{"formula": "bismuth indium telluride BiInTe3", "sg": "P2_1/m", "case": "two-dimensional structure, 1-layer", "xc": "HSE06+D3", "cleaving energy [J/m²]": 0.14}
{"formula": "Ag1 Cl6 Cs1 Te1", "sg": "P312", "xc": "DFT-PBEsol", "min. optical phonon freq. at Γ (imag. as negative) [cm-1]": 18.45}
{"formula": "intermetallic FeCo5Pd2", "sg": "P3m1", "case": "(11-20) face, 6.4 Å thick layer", "xc": "HSE12", "remark": "doubtful: the cells may be in different spin or electronic states, so their differences needn't come from the stated change", "D(E) averaged from about 0.2 eV below to about 0.2 eV above E_F [states/eV per atom]": 0.146, "spin polarization P close to the Fermi level [%]": 20.51, "highest spin magnetic moment among all atomic sites [μ_B]": 3.413}
{"formula": "intermetallic MoNi8", "sg": "I4/mmm", "case": "(100) face, 7.4 Å thick layer", "xc": "DFT-PBEsol", "E_surf [J/m²]": 2.73}